Ba6N2BiAs (space group #225); WC (remark: doubtful: it includes the strain energy of another functional's geometry); formation energy referenced to the Pm-3m phases of Ba3NBi and Ba3NAs: 5.003 meV/atom